Calculated properties

| Formula | Space group | Functional | Average volume per atom [Å^3/atom] |
|---|---|---|---|
| hexagonal In2CuPtTi2 | P-6m2 | HSE06 | 17 |